Calculated properties

* OH-covered monoclinic HfO₂(-111) (2.3 terminal OH nm⁻², 2.3 bridging OH nm⁻²), band of the bend of OH bonded to two Hf (the 4th highest in wavenumber of 4 such; one mode per cell) at the reacting site after the step O-H* + SiH3(NSi2H6) → O-SiH3* + disilazane, cell covering 1.3 square nanometres: GGA-PBEsol (remark: not checked against measurements; the product may have lower forms) IIR per cell (E ⊥ surface) 12 km/mol
* gaseous GaCl2(AsH3), name: (arsine)dichlorogallium: binary-encounter-Bethe (BEB) theory on G0W0 levels//ωB97X-D3(BJ) (remark: this method missed its lab check) maximum total electron-impact ionization cross section 15.5 Å²
* α-cristobalite SiO₂(101) slab with single (Q3) silanols at a coverage of 4.9 nm⁻², surface O atom (bonded to Si, and to Sn of the adsorbate; 0.3 Å below the adsorbate-free surface's top heavy atom) beside the adsorbed product of the step O-SnMe(NMe2)2* + O3 → O-Sn(NMe2)2(OOOMe)* (earlier: SnMe(NMe2)3 binds at O-H and loses NMe2 as HNMe2), at a coverage of 0.61/nm²: HSE06 ΔSCF on r2SCAN+rVV10 geometries (remark: its lab check passed, but had no case like this; the product may have lower forms) O 1s core-level binding energy (CLBE, from the surface's pre-adsorption vacuum level, aligned to one measured peak) 537.11 eV, ΔBE(O 1s) vs. the substrate peak -0.84 eV
* otherwise hydrogen-terminated diamond (110), reaction C2H2(g) → C2H2* (addition to dangling bonds; one C atom bonds to the bare site) at a bare C atom, hydrogen attached to an adjacent carbon atom, in-plane cell area 1.07 nm²: r2SCAN+rVV10 ZPE(TS) − ZPE(adsorbed reactants) -0.01 eV, zero-point energy of the transition state relative to that of the isolated reactants 0.01 eV, zero-point energy correction to the adsorption energy before reaction 0.03 eV, ΔZPE of reaction from the separated reactants to the product 0.12 eV
* crystalline BAs (F-43m) containing 6.25 Sn_B impurities per hundred B sites (2.3×10²¹ cm⁻³), periodic dopants in the neutral charge state, lattice vectors of the r2SCAN-relaxed undoped host, spin-orbit effects omitted: LAK on r2SCAN geometries (remark: not checked against measurements) rigid-band Fermi level above the CBM of the pristine host at the same electron density 0.436 eV, N(EF) of the undoped host with rigid bands filled to the same electron concentration 9.3e+21 per eV per cm³
* one chlorine atom introduced into the amorphous Ir₄₅Ta₅₅ structure, averaged over structural models: r2SCAN on a learned potential's geometries (remark: an unconverged hop may be higher; a learned potential made the glass) average hop length on the easiest percolating route 1.5 Å
* amorphous Al₂O₃ surface with 7.2 OH groups per nm², band of the Al-O stretch of OH bonded to Al (mixed with the motion of the slab's own bonds; bend of OH bonded to Al; the lower in wavenumber of 2 such; one mode per cell) at the reacting site before the step O-H* + HfCl4 → O-HfCl3* + HCl, cell covering 1.1 square nanometres: GGA-PBEsol (remark: one small patch, and a learned potential made the glass; other bonds also changed, which the equation doesn't show) mean bond length ⟨r⟩ of the stretching bonds 1.745 Å
* Si₂Cl₆* scission to SiCl₂SiCl₃* + Cl* on Si-terminated Mo₃Si (110) precovered by 7.4 Cl nm⁻², 1.35 nm² of surface per periodic cell: rev-vdW-DF2 (remark: this method missed its lab check on clean surfaces' barriers; the barrier may be too high, as the path starts above the reactants' lowest state; the layer rearranges into a higher form than its reference, and a lower one may exist; it binds differently on the clean surface; the clean surface's value is doubtful) ΔETS relative to the clean surface (gas-phase reference for both) 2.33 eV